Calculated properties

## a-InGaZnO₄ obtained at a quenching rate of 270 K ps⁻¹, O atom (bonded to 1 In and 2 Ga; 3.78 Å from the defect) at an O vacancy (charge +2; the missing O was bonded to 1 Ga and 2 Zn; nearest metals Zn at 2.2 Å, Zn at 2.4 Å, Ga at 2.5 Å, Ga at 2.7 Å and Ga at 2.7 Å)
DFT-r2SCAN results
remark: not checked against measurements; a learned potential made the glass; includes a lasting rearrangement of the glass; without the cell's charged background, about 0.2 eV higher per unit of positive charge; with the core hole its sign may differ
initial-state O 1s core-level binding energy shift relative to the O average in the defect-free film: -0.07 eV
change in the atom's initial-state O 1s binding energy on introducing the defect: 0.07 eV